DFT results

Formula	Space group	System	Functional	Remark	Transition-state energy ETS for dissociative adsorption of CO2 with the RPBE functional [eV]
MnP-type PdSi	Pnma	(011) surface	RPBE	on (011), nearest to Si, at a higher saddle than the lowest, with the bond at 1.23 Å	0.83
CoAsS (cobalt arsenic sulfide)	Pca21	(100) surface	RPBE	on (100), C nearest to Co, O to As, at a higher saddle than the lowest, with the bond at 1.25 Å	1.41
Ce2CoCuGe4 (001)	Amm2	-	RPBE	on the first side of (001), C next to Ce and Ge, O to Ce, at a higher saddle than the lowest, with the bond at 1.30 Å	0.41